Computed values

We ran PBE0-D3(BJ)//ωB97X-D3(BJ) on gaseous Cr(CO)4(N2) (name: tetracarbonyl(dinitrogen)chromium) (remark: not checked against measurements; the double hybrid and the other functionals disagree; a ground state's spin is unsure) and found that its adiabatic ionization potential is 7.49 eV.